Simulation summary

* Ag5Fe3Al2S10 (space group C222, no. 21): DFT (r2SCAN) energy of formation -0.61 eV per atom
* KFePdF6 (space group Pmma, no. 51): hybrid DFT (HSE06) energy of formation -2.31 eV per atom
* Tl5YS4 (space group R3m): r2SCAN+rVV10 energy of formation -0.90 eV per atom
* K2MnAuF8 (space group C2/m, no. 12): r2SCAN+U+rVV10 energy of formation -2.39 eV per atom
* CuHgPS4 (space group I-4): r2SCAN+rVV10 energy of formation -0.31 eV per atom
* Rh3TlPb2 (space group P6/mmm): DFT (r2SCAN) energy of formation -0.13 eV per atom
* Li2YSi2 (space group P4/mmm, no. 123): DFT (PBE) energy of formation -0.44 eV per atom
* V7O15 (space group P-1, no. 2): r2SCAN+U energy of formation -2.38 eV per atom
* Ba2PbTeO6 (space group R-3, no. 148): hybrid DFT (HSE06) energy of formation -1.92 eV per atom
* Rb2AuAs (space group P3_121, no. 152): DFT (r2SCAN) energy of formation -0.56 eV per atom
* TmCo2Ir2B4 (space group P4_2, no. 77): DFT (PBE) energy of formation -0.56 eV per atom
* KMn2O4 (space group C2/m): DFT (PBE) energy of formation -1.72 eV per atom
* CsCoO2 (space group C2/c, no. 15): DFT (r2SCAN) energy of formation -1.45 eV per atom
* BaZrSe3 (space group Pnma): DFT (r2SCAN) energy of formation -1.93 eV per atom
* Cu2Al (space group R3m, no. 160): r2SCAN+D4 energy of formation -0.08 eV per atom [experimental value: Cu2Al (phase not stated): formation enthalpy = -16.5 kcal/mol, or -0.239 eV/atom (298 K)]
* Mn(TeO3)2 (space group P2_1/c, no. 14): DFT (PBE) energy of formation -1.23 eV per atom